Hf3Zr2P2 (space group C2/m) by r²SCAN -> volume 19 Å³ per atom
Ca4Ta2O9 (space group Pbcn) by r²SCAN -> volume 14 Å³ per atom
monoclinic barium indium germanide Ba₈InGe₂ (space group C2/m, monoclinic) by r²SCAN -> volume 44 Å³ per atom
trigonal potassium lead vanadium bromide KPbVBr₆ (space group P-31c, trigonal) by r2SCAN+U+rVV10 -> volume 34 Å³ per atom